compound	case	theory	remark	result
reaction Ru(C2H4)Cp(CO)2* → RuCp(CO)2* + C2H4* on Ru(0001)	-	r2SCAN+rVV10//rev-vdW-DF2	the same calculation in rev-vdW-DF2 missed its lab check; a ligand is bound by another atom than usual; an adsorbate's ring lies on the surface, and has nearly left its metal; the path may rise further; only an estimate, as no saddle converged	reaction barrier measured from the adsorbed reactant 0.53 eV
AlH3–N(CH3)3 bond cleavage in adsorbed AlH3(N(CH3)3) on Mo(110) precovered by 10.7 O/nm², giving AlH3* + N(CH3)3*	1.12 nm² cell	RPBE//rev-vdW-DF2	the layer rearranges into a higher form than its reference, and a lower one may exist; an adsorbed state may be short-lived; it may split as it lands; the layer has a lower arrangement that the search missed; only an estimate, as no saddle converged; further bonds break past the saddle	reaction barrier measured from the adsorbed reactant 0.83 eV
surface step Rh(acac)3* → Rh(acac)2* + acac* on a slab of Rh(211) carrying 1.1 preadsorbed acetylacetonate per nm²	1.78 nm² cell, acac: acetylacetonate	optB88-vdW//rev-vdW-DF2	the same calculation in rev-vdW-DF2 missed its lab check on clean surfaces' barriers; DFT didn't follow the whole path	reaction barrier measured from the adsorbed reactant 1.37 eV
dissociation of adsorbed HCOOH into adsorbed COOH and H on CO-precovered Ir(111) (7.8 CO per nm²)	1.03 nm² cell	r2SCAN+rVV10//rev-vdW-DF2	the same calculation in rev-vdW-DF2 missed its lab check on clean surfaces' barriers; the layer rearranges into a higher form than its reference, and a lower one may exist; the saddle is mainly another motion than the bond's breaking	reaction barrier measured from the adsorbed reactant 0.77 eV; activation energy of the reverse reaction from the separately adsorbed products 1.21 eV; transition-state energy relative to that on the clean surface, both referenced to the gas phase 0.28 eV